We ran PBE0@PBE on the ZnSiN2 (11-20) surface (space group R3m, #160) (film thickness 4.6 Å) and found that its electron affinity χ is 3.9 eV.
We ran PET-OMat-S (machine-learned potential) on Te incorporated on the As sublattice in ordered InAs0.5Sb0.5 (space group P-4m2, #115) (1/8 substitution) and found that its substitution energy is -0.3 eV.
When the InGaAlAs3 (11-20) surface (space group P3m1, #156) (film thickness 4.1 Å) is calculated with HSE06@PBE, the VBM depth below vacuum is 5.7 eV.
When a neutral C vacancy in 2H-SiC (space group P63mc, #186) (silicon-rich, 36 atoms/cell) is calculated with DFT (PBE), the formation energy E_f is 4.2 eV.
When ordered Sr2TiTa0.5Nb0.5O6 (space group I4/mmm, #139) is calculated with DFT (PBE) (remark: doubtful: it includes the strain energy of another functional's geometry), the Sr2TiNbO6–Sr2TiTaO6 mixing energy (P4/mmm endmembers as reference) is -1.133 meV per atom.
When a 2D form of ordered W0.5Mo0.5TeSe is calculated with DFT (PBE), the VBM depth below vacuum is 4.8 eV.
We ran r2SCAN meta-GGA on rock-salt NaF (space group Fm-3m) and found that its highest phonon frequency at q = 0 for the cell used in the calculation is 298.1 cm-1.
We ran DFT-LDA on ordered AlAs0.25P0.75 (space group P-43m, #215) and found that its me* is 0.29 m0.
We ran PET-MAD-S 1.6 (machine-learned potential) on the ordered Hf0.2Zr0.4Ti0.4N (1 1 0) surface (space group I4/mmm, #139) (film thickness 8.9 Å) and found that its surface energy is 1.3 J/m2.
We ran DFT (PBEsol) on the chalcopyrite MgSiAs2 (1 1 0) surface (film thickness 8.4 Å) and found that its VBM depth below vacuum is 5.2 eV.
When the SrCo2As2 (1 0 1) surface (space group I4/mmm, #139) (film thickness 11.1 Å) is calculated with MACE-MPA-0 (machine-learned potential), the surface energy is 0.9 J/m2.
When neutral antisite In on the Sc sublattice in ordered Sc0.5In0.5N (space group P-6m2, #187) (32-atom supercell, referenced to the pure elements) is calculated with DFT (PBEsol), the formation energy E_f is 3.9 eV.
We ran DFT (PBEsol) on AgTaO3 (space group R-3c, #167) and found that its ΔEf is -2.0 eV per atom.
We ran DFT (PBEsol) on Ca incorporated on the K sublattice in tetragonal KHF2 (1/8 substitution) and found that its calculated largest eigenvalue gap in the neighborhood of the Fermi level is 6.690 eV and its calculated HOMO-LUMO energy gap ΔEHL is 0.000 eV.
We ran HSE06@PBE on neutral antisite Hf on the Ge sublattice (site 2 of 2) in ordered Hf0.5Zr0.5GeO4 (space group I-4, #82) (24-atom simulation cell) and found that its calculated largest eigenvalue gap in the neighborhood of the Fermi level is 6.239 eV and its calculated HOMO-LUMO energy gap ΔEHL is 6.239 eV.
When Sn incorporated on the As sublattice (next to 3 Al and 1 Ga) in CuPt-ordered Ga0.5Al0.5As (1/14 substitution) is calculated with DFT (PBE), the calculated largest eigenvalue gap in the neighborhood of the Fermi level is 0.333 eV and the calculated HOMO-LUMO energy gap ΔEHL is 0.000 eV.
When the BaCuRuAs2 (1 0 0) surface (space group I-4m2, #119) (film thickness 6.2 Å) is calculated with r2SCAN+rVV10, the density of states within about 0.2 eV of the Fermi energy is 0.386 states/eV per atom.
We ran rev-vdW-DF2 on Nb4C3 (space group R-3m, #166) and found that its density of states within about 0.4 eV of the Fermi energy is 0.351 states/eV per atom.
We ran r2SCAN meta-GGA on the HfVN2 (11-20) surface (space group P-6m2, #187) (film thickness 8.9 Å) and found that its density of states within about 0.2 eV of the Fermi energy is 0.474 states/eV per atom.
When LiAgReI6 (space group R3, #146) is calculated with DFT-LDA, the largest local magnetic moment (spin contribution) is 1.953 Bohr magnetons.
When the HfZrTiN3 (0 1 0) surface (space group Imm2, #44) (film thickness 9.0 Å) is calculated with DFT (PBE), the surface energy is 1.4 J/m2.
We ran DFT-LDA on a 2D form of 1T-CrTe2 (1 monolayer) (remark: doubtful: it includes the strain energy of another functional's geometry) and found that its ΔEf is 0.1 eV per atom.
We ran DFT (PBEsol) on Mg3CdZn2O6 (space group P1) and found that its volume per atom is 13 Å3/atom.
When the hcp Re (10-10) surface (film thickness 11.9 Å) is calculated with SevenNet-l3i5 (machine-learned potential), the surface energy is 2.5 J/m2.